compound  case  functional  remark  ΔE<sub>r</sub> (each adsorbed species calculated separately) [eV]
Si loss from SiC(CH<sub>3</sub>)(NCH<sub>3</sub>)<sub>2</sub>* to give Me-amd* + Si* on the Ir(111) facet  Me-amd: N,N'-dimethylacetamidinate  r2SCAN+rVV10//rev-vdW-DF2  not checked against measurements  -2.90